Computed values

* fluorinated (-111) surface of monoclinic HfO₂ with 18.3 F atoms per nm², reaction Hf* + F* + Hacac(g) → Hf(acac)* + HF(g) at a top Hf atom (originally bonded to 6 F; already out on the surface, 6.3 Å from its lattice site), reconstructed surface, 1.31 nm² cell: rev-vdW-DF2//r2SCAN+rVV10 (remark: not checked against measurements; the surface has many rebuilt forms, and lower ones may exist; the surface is metastable, as it has a lower form) ΔE of ligand uptake -0.75 eV